According to r2SCAN+rVV10, CuPuCl6 in No. 12 has a m(Cu) of -0.58 μ_B and a m(Pu) of 3.90 μ_B.